First-principles data

Compound; Symmetry; Functional; Charge-current spin polarization Pj (majority spin positive) [%]; min. plasma freq. over all directions [eV]; max. eigenvalue of the ωp tensor [eV]; Product of bulk resistivity and electron mean free path [10⁻¹⁶ Ω m²]; Best-axis resistivity scaling figure of merit ρ0 × λ [10⁻¹⁶ Ω m²]; Resistivity times electron mean free path along the axis where the product is largest [10⁻¹⁶ Ω m²]
AgCd3; P63/mmc, no. 194; r²SCAN; 0.00; 7.87; 7.98; 11.4; 11.3; 11.5